beta-Si3N4 (P63/m), P on Si's site next to interstitial H, charge +1, spin 1/2, about C1 symmetry, nucleus: Si with 4 N at 1.73 to 1.74 Å, 2.66 Å from the atom with the most spin
functional: r2SCAN on HSE06 geometries
remark: this charge is never the stable one; the isotropic part lacks core polarization
²⁹Si isotropic hf coupling (A_xx + A_yy + A_zz)/3: -3.27 MHz
axial spin-dipolar term b of the ²⁹Si A-tensor (A∥ = a_iso + 2b): -0.51 MHz

Si(100)-(2×1), with one Cl on each dimer atom, etch step (*Si)2(*SiCl)Si• + CH3Cl(g) → (*Si)2(*SiCl)SiCl + CH3(g) (the dangling bond taking Cl from CH3Cl), 1.18 nm² cell
functional: r2SCAN+rVV10
zero-point energy contribution to the activation energy from the adsorbed state: -0.06 eV
zero-point vibrational energy correction to the TS energy, with separated reactants as the zero of energy: -0.03 eV
zero-point vibrational energy correction to the adsorption energy before reaction: 0.03 eV
ZPE correction to the reaction energy (separated reactants → separated products): -0.17 eV

a-SiO₂ with a low mass density, one H2O molecule, at one cell's lowest site, centred 2.99 Å from the nearest atom of the undisturbed glass, closest contact H to O 2.39 Å
functional: rev-vdW-DF2 on r2SCAN+rVV10 geometries
remark: not checked against measurements; the glass is a bond-switching model
ΔE_sol (free gas → dissolved state, negative if exothermic): -0.47 eV

gas-phase abstraction Cu(iPr-amd) + H → Cu(CH3CH(CH3)NC(CH2)NCH(CH3)CH3) + H2, iPr-amd: N,N'-diisopropylacetamidinate
functional: PW6B95-D3(BJ)//ωB97X-D3(BJ)
remark: the same calculation in ωB97M-V missed its lab check on activation energies
enthalpic barrier at 298 K from infinitely separated reactants along the doublet reaction path: 20.9 kJ mol⁻¹

splitting of the silicon model compound SiH₂(SiH₃)-SiH₃ at the Si-Si bond by HF in water, 3 further explicit waters, etchant at 1 mol/L, an alternative to the lowest path found, associative path
functional: DLPNO-CCSD(T)/CBS//B3LYP-D4 plus ωB97M-V/SMD solvation
remark: this method missed its lab check
Gibbs free energy barrier at 25 °C (largest rise from the reactants or any preceding minimum): 119.7 kJ mol⁻¹

RuCl₃/Ru(0001) adsorption system
functional: RPBE//rev-vdW-DF2
remark: the same calculation in rev-vdW-DF2 missed its lab check on binding energies; some starts fell apart, so it may be short-lived
ΔG of adsorption at 200 °C and a pressure of 10 Pa, harmonic adsorbate model: -1.89 eV
ΔG of adsorption at 300 °C and a pressure of 10 Pa, harmonic adsorbate model: -1.60 eV
ΔG of adsorption at 400 °C and a pressure of 10 Pa, harmonic adsorbate model: -1.33 eV

gas-phase dissociative electron attachment e⁻ + SiH3CH2SiH2Me → SiH3CH2SiH2⁻ + CH3, parent molecule: 1,3-disilabutane
functional: r2SCAN-D4//ωB97X-D3(BJ)
remark: not checked against measurements
thermodynamic threshold energy at 0 K: 2.17 eV

the aqueous equilibrium [TaO(OH)3(H2O)2] + C2H2O4 ⇌ [Ta(C2O4)(OH)3(H2O)] + 2 H2O, ligand, in any protonation state: oxalate
functional: DLPNO-CCSD(T)/CBS//B3LYP-D4 plus ωB97M-V/SMD solvation with no outer waters
remark: not checked against measurements, and ωB97M-V/SMD's mean absolute error on binding constants is 8.1 log units
log10(K_eq) at T = 25 °C: 10.3

H₂O on NH-terminated TiN(111), with 1 ML NH in the next-layer N sites, coverage 1.08 per nm², intact
functional: vdW-DF2
remark: not checked against measurements; an idealized termination
adsorption energy (negative if bound): -0.24 eV

surface reaction SiHN(CH₃)₂_ads → SiN(CH₃)₂_ads + H_ads on NiSi(111), Ni/Si termination
functional: optB88-vdW//rev-vdW-DF2
remark: not checked against measurements
reaction energy with each species adsorbed separately: -0.24 eV

β-MoB (Cmcm)
functional: r2SCAN + Boltzmann transport
remark: this method missed its lab check
λ_a at 295 K, electron mean free path from (ρλ)_a/ρ_ph,a: 5.77 nm
b-axis electron mean free path at 295 K, ρλ/ρ_ph: 6.39 nm
electron mean free path λ along c at 295 K, from the ρλ product and the phonon-limited resistivity: 5.44 nm
current-weighted electron mean free path along the a axis at 295 K: 6.24 nm
current-weighted electron mean free path along the b axis at 295 K: 7.12 nm
λ_e along c (current-weighted, T = 295 K): 6.46 nm

Cl-loss channel forming PbCl₂⁻ in DEA to gaseous PbCl₃
functional: ωB97M-V//ωB97X-D3(BJ)
remark: not checked against measurements
thermodynamic threshold energy at 0 K: -0.72 eV

a-In-Ga-O (In:Ga = 1:1) containing an F_i defect, at a site where it rests at charge -1 as a fluoride ion, with F bonded to In at 2.26 Å, In at 2.30 Å, Fermi level at the conduction band minimum, against ½F2
functional: DFT-r2SCAN
remark: a learned potential made the glass; not checked against measurements; one site in one model
E^f (q = -1): -3.03 eV

rutile-type TiO₂ with 2 substitutional Al on the Ti sublattice and 1 vacancy on the O sublattice per 8-formula-unit cell, lowest arrangement found, (100) film at 0% biaxial strain, space group Cm
functional: DFT-PBEsol
remark: not checked against measurements
lowest zone-center optical phonon frequency of the 23-atom cell without LO-TO splitting: 93 cm⁻¹
highest zone-centre optical phonon frequency in the 23-atom cell without LO-TO splitting: 851 cm⁻¹

Al3Zr (I4/mmm), antisite disorder, D023 structure, long-range order parameter 0.90, where 1 is ordered and 0 random
functional: DFT-PBEsol
density ρ: 4.15 g/cm3
volumetric strain with respect to the ideal crystal with an equal number of sites (error bar of at least 0.5 percentage points): 1.0 %

zinc-blende GaP, Mg at an interstitial site, charge +2, no free-carrier scattering, 1e20 defects/cm³
functional: HSE06 (partly with r2SCAN force constants) + T-matrix and Boltzmann transport
remark: the same calculation in r2SCAN missed its lab check on dopants that give free carriers; the defect's scattering is probably a little low
mean phonon-defect scattering rate at 0.5 THz (force-constant perturbation only): 0.0022 ns⁻¹
mean phonon-defect scattering rate at 1 THz (force-constant perturbation only): 0.049 ns⁻¹
mean phonon-defect scattering rate at 1.5 THz (force-constant perturbation only): 0.41 ns⁻¹
mean phonon-defect scattering rate at 2 THz (force-constant perturbation only): 2.5 ns⁻¹
mean phonon-defect scattering rate at 3 THz (force-constant perturbation only): 57 ns⁻¹

amorphous indium gallium zinc oxide with an atomic ratio of In:Ga:Zn = 1:3:6, Zn atom (with a share of the trapped electrons; neighbours O at 2.00, 2.07 and 2.21 Å; nearest metal Zn at 2.58 Å; 1.59 Å from the defect) at an O vacancy (charge 0; the missing O was bonded to 1 Ga and 3 Zn; nearest metals Zn at 1.4 Å, Zn at 1.6 Å, Zn at 2.0 Å, Ga at 2.5 Å and Zn at 2.9 Å)
functional: DFT-r2SCAN
remark: a learned potential made the glass
gain ΔN_s in sphere-integrated s-state occupation, referenced to the same atom in the defect-free system: 0.06

AlN (F4̄3m), γ-line for a rigid shift of 1/6[112̄] on the (111) plane, in the glide set
functional: HSE06 on r2SCAN geometries
remark: not checked against measurements
unstable stacking energy, atoms relaxed only perpendicular to the fault plane: 2281 mJ/m²
GSFE at full slip (normal relaxation only): -184 mJ/m²

a single Al adatom on Mo(110), unreacted with the surface
functional: DFT-PBEsol
remark: the same calculation in r2SCAN+rVV10 missed its lab check
binding energy relative to the free atom (positive = bound): 4.22 eV

sandwich of non-crystalline HfO₂ between TiN(001) slabs (oxygen content raised by 5.2 atoms per nm²), N atom (bonded to 1 C at 1.37 Å, 2 Ti at 2.00 to 2.14 Å and 1 Hf at 2.44 Å; bonded to the added C; 1.2 Å outside the electrode's outer plane) at C on O's site (in the electrode's outer plane) in a stack
functional: LAK ΔSCF on r2SCAN geometries
remark: atoms' shifts narrowly missed their lab check; one small model of the interface; the stack has a lower, rebuilt form; includes a wider rearrangement of the stack; atoms move off their sites
N 1s core-level shift relative to the same atom in the defect-free structure: 0.55 eV

low-density a-InGaZnO₄ (ρ = 5.53 g/cm³), Ga atom (bonded to 4 O; 3.64 Å from the defect) at interstitial H (charge -1; as H on metal; nearest metals Zn at 1.7 Å, In at 1.9 Å, Ga at 3.1 Å, Ga at 3.4 Å and Zn at 3.4 Å)
functional: DFT-r2SCAN
remark: not checked against measurements; a learned potential made the glass; usually not the lowest form at this charge; without the cell's charged background, about 0.2 eV higher per unit of positive charge; with the core hole its sign may differ
Ga 1s BE shift (initial state only) vs. mean Ga BE of the defect-free film: 0.03 eV
defect-induced initial-state shift in the Ga 1s binding energy of the same atom: -0.02 eV

a free-standing (001) film of 6 cation layers cut from tetragonal (P42/nmc) Hf0.5Zr0.5O2, indexed on a 3.6 × 3.6 × 5.2 Å cell, Hf and Zr in alternate planes, with 2 × (O replaced by NH) on each face per 26 Å² cell
functional: r2SCAN+rVV10
remark: not checked against measurements; it may have no barrier to the lower form; sensitive to the arrangement of H; only metastable
absolute electrostatic potential energy difference between the vacuum regions on either side of the slab: 0.00 eV
change in ionization potential relative to the bare film (from the bulk VBM, averaged over both surfaces): -1.82 eV

bilayer H-MoTe₂ with 3R-type AbA BcB stacking, at +1% biaxial strain, sites lettered from the bottom, anions in capitals
functional: r2SCAN+rVV10
remark: not checked against measurements
interlayer charge transfer (electrons moved from the lower to the upper layer): 1.75 ×10¹² cm⁻²

ferroelectric o-phase (Pca21) Hf₀.₅Zr₀.₅O₂ (111) layer between two grounded Ru (0001) contacts, 6 cation planes thick, ordered alloy, hcp Ru strained to fit the film, abrupt single-domain model, polarization counted from cubic fluorite, with 1/2 O added for each outermost cation at its top interface, at the top electrode
functional: RPBE on r2SCAN+rVV10 geometries
remark: the same calculation in r2SCAN+rVV10 missed its lab check; includes any change in the interface's bonding
switching-induced shift of the electron injection barrier (P away from minus toward the electrode): -0.12 eV

isolated neutral Si–Ar diatomic system, lowest electronic state found, relative to the separate atoms
functional: scalar-relativistic CCSD(T)
remark: not checked against measurements
interaction energy at a separation of 2.8 Å: 0.038 eV

wurtzite GaN, Ge atom occupying a Ga lattice site, charge +1, no free-carrier scattering, 1e20 defects/cm³, averaged over directions
functional: r2SCAN + T-matrix and Boltzmann transport
remark: this method missed its lab check on dopants that give free carriers; the defect's scattering is probably a little low
lattice thermal conductivity κ_L at 300 K including only the force-constant perturbation of the defect: 209 W m⁻¹ K⁻¹

wurtzite ZnO with Be on 25% of the cation sites, (0001) film at +2% biaxial strain, one quasi-random Zn36Be12O48 cell
functional: r2SCAN+rVV10
remark: the same calculation in HSE06 missed its lab check
calculated band gap E_g (counting any defect levels): 2.08 eV

reaction Ni(tmeda)Cl2(g) + 3/2 Si2H6(g) → NiSi2(s) + tmeda(g) + SiCl2(g) + 9/2 H2(g), tmeda: tetramethylethylenediamine
functional: ωB97M-V with measured sublimation enthalpies and rev-vdW-DF2's formation energy of the solid
remark: this method missed its lab check
ΔH(298 K) of reaction: -0.62 eV

amorphous Al₂O₃ bearing 7.2 OH groups per square nanometer, C atom (in C3H9Si; bonded to 3 H and Si; one of 3 alike) of reacted SiMe3Cl (split into C3H9Si (on O) and Cl (with no bond to the surface)), coverage 0.90 per nm²
functional: HSE06 ΔSCF on r2SCAN+rVV10 geometries
remark: not checked against measurements; one small patch, and a learned potential made the glass; the surface is metastable, as it has a lower form; other products may be lower
C 1s binding energy minus that of C bonded to 3 H and one Si in Si(CH3)3Cl gas: -0.98 eV

Ta (Im3̄m), Cu diffusing interstitially
functional: RPBE on r2SCAN geometries
remark: not checked against measurements
highest saddle-point energy along the Cu diffusion path relative to bulk Cu: 3.52 eV

CH₃C(CH₂)(CH₃)N on (110)-oriented tetragonal MoSi₂ with a mixed Mo/Si terminating layer
functional: RPBE//rev-vdW-DF2
remark: the same calculation in rev-vdW-DF2 missed its lab check
energy of formation from CH₄(g), NH₃(g) and H₂(g): 3.89 eV

B and Y co-doped wurtzite AlN (4.17% and 4.17% of cation sites, respectively), stress-free, one quasi-random Al44B2Y2N48 cell, single domain
functional: r2SCAN+rVV10
remark: not checked against measurements
piezoelectric coefficient e33: 1.54 C m⁻²
piezoelectric coefficient e31: -0.59 C m⁻²
piezoelectric coefficient e15: -0.32 C m⁻²
effective e31 of a clamped film: -1.07 C m⁻²